First-principles data

TiSiO4 (space group P2); DFT-PBEsol; unit-cell parameter a: 5.824 Å; b: 5.333 Å; c: 9.238 Å; crystal density: 2.430 g cm⁻³; average nearest-neighbor distance ⟨dNN⟩: 1.676 Å; conventional-cell β: 90.08 degrees